r²SCAN gives SrTb2O4 (Pnma) (remark: 4f levels left out) a computed energy gap of 4.17 eV.

r²SCAN, quasi-harmonic to first order gives ScMg2Al (P4mm) a mean linear thermal expansion coefficient at 300 K from r2SCAN of 17.4 10⁻⁶/K, an average linear thermal expansion coefficient from 300 to 1000 K calculated with r2SCAN of 18.5 10⁻⁶/K, a r2SCAN Grüneisen parameter γ at 300 K of 1.461 and an isochoric temperature derivative of pressure at 300 K from r2SCAN of 2.68 MPa/K.

r²SCAN predicts that Sr4Pd3Hg (Pmm2) has an E_form of -0.61 eV atom⁻¹.

r²SCAN, from the optical spectrum gives C15 HfW2 (Fd-3m) an intraband plasma energy ħω_p of 4.62 eV.